Computed values

NiTiSi2, (100) surface slab, thickness t ≈ 11 Å (ordered-cell indices), Ta substitution at the outermost Ti sites by r²SCAN => calculated bandgap energy 0.00 eV